Calculations on ordered HgS₀.₅Se₀.₅ (space group P3m1) (uniaxial [0001] strain of +1%) with DFT-r2SCAN yield an E_strained − E_unstrained of 0.493 meV atom⁻¹ and a σ (uniaxial, tension positive) of 0.563 GPa.

Calculations on Ti₃MoCo₂ (space group Fmm2) with SevenNet-0 (machine-learned potential) (remark: without LO-TO splitting) yield a highest-frequency Γ mode without LO–TO splitting of 255 cm-1.